{"formula": "MoPtCu", "sg": "P-6m2", "xc": "PET-OMAD-S (machine-learned potential)", "V/N [Å³/atom]": 13.9}
{"formula": "arsenopyrite-type RhP2", "xc": "DFT-PBEsol", "V/N [Å³/atom]": 14.5}